First-principles data

Task: estimate the r2SCAN+rVV10 shifted to the HSE06 gap result for Cs3OsN3 in P63/m, #176.
Answer: refractive index at long wavelengths 1.94, electronic permittivity 3.75, refractive index at 589 nm 2.00, birefringence at long wavelengths 0.193, birefringence at 589 nm 0.213 and Abbe number 19

Task: estimate the r2SCAN shifted to the HSE06 gap+SOC result for Bi2ZnSe4 in C2/m.
Answer: refractive index at long wavelengths 3.94, electronic permittivity 15.5, refractive index at 589 nm 5.06, birefringence at long wavelengths 0.441, birefringence at 589 nm 0.869 and onset of direct absorption at 1 per μm 1.22 eV

Q: What does r2SCAN shifted to the HSE06 gap give for BaZnGaF7 in P21/c, #14?
A: The refractive index at long wavelengths is 1.51, the electronic permittivity is 2.27, the refractive index at 589 nm is 1.51, the birefringence at long wavelengths is 0.012, the birefringence at 589 nm is 0.012 and the Abbe number is 100.

Task: estimate the r2SCAN shifted to the HSE06 gap result for CaYNb2O7 in Imma, #74.
Answer: refractive index at long wavelengths 2.27, electronic permittivity 5.14, refractive index at 589 nm 2.10, birefringence at long wavelengths 0.089, birefringence at 589 nm 0.093 and onset of direct absorption at 1 per μm 1.32 eV

Task: estimate the r2SCAN+U+rVV10 shifted to the HSE06 gap result for FrNiCl3 in P63/mmc, #194.
Answer: refractive index at long wavelengths 1.79, electronic permittivity 3.22, refractive index at 589 nm 1.82, birefringence at long wavelengths 0.029, birefringence at 589 nm 0.032 and Abbe number 39

Q: What does r2SCAN+rVV10 shifted to the HSE06 gap give for Ca2SnBr6 in R-3m?
A: The refractive index at long wavelengths is 1.98, the electronic permittivity is 3.91, the refractive index at 589 nm is 2.06, the birefringence at long wavelengths is 0.045, the birefringence at 589 nm is 0.051 and the Abbe number is 16.

Q: What does r2SCAN+U shifted to the HSE06 gap give for K3HgNi2F9 in P-3m1, #164?
A: The refractive index at long wavelengths is 1.54, the electronic permittivity is 2.38, the refractive index at 589 nm is 1.56, the birefringence at long wavelengths is 0.010, the birefringence at 589 nm is 0.010 and the Abbe number is 47.

Task: estimate the r2SCAN+rVV10 shifted to the HSE06 gap result for SrCaZnSb2 in Cmc21, #36.
Answer: refractive index at long wavelengths 3.28, electronic permittivity 10.7, refractive index at 589 nm 4.05, birefringence at long wavelengths 0.076, birefringence at 589 nm 0.407 and onset of direct absorption at 1 per μm 0.95 eV

Q: What does r2SCAN+rVV10 shifted to the HSE06 gap give for Ag2MnSnTe4 in I-42m, #121?
A: The refractive index at long wavelengths is 3.15, the electronic permittivity is 9.94, the refractive index at 589 nm is 2.97, the birefringence at long wavelengths is 0.093, the birefringence at 589 nm is 0.152 and the onset of direct absorption at 1 per μm is 0.81 eV.

Task: estimate the r2SCAN shifted to the HSE06 gap result for TmAcWO6 in P312.
Answer: refractive index at long wavelengths 2.02, electronic permittivity 4.08, refractive index at 589 nm 2.07, birefringence at long wavelengths 0.050, birefringence at 589 nm 0.053 and Abbe number 28

Q: What does r2SCAN shifted to the HSE06 gap give for Ge3As4 in P-43m, #215?
A: The refractive index at long wavelengths is 4.01, the electronic permittivity is 16.1, the refractive index at 589 nm is 4.77, the onset of direct absorption at 1 per μm is 1.10 eV, the computed onset above band gap is 0.46 eV and the onset of direct absorption at 10 per μm is 1.66 eV.

Task: estimate the r2SCAN shifted to the HSE06 gap result for NaSc2F7 in Cmmm.
Answer: refractive index at long wavelengths 1.46, electronic permittivity 2.13, refractive index at 589 nm 1.47, birefringence at long wavelengths 0.019, birefringence at 589 nm 0.020 and Abbe number 78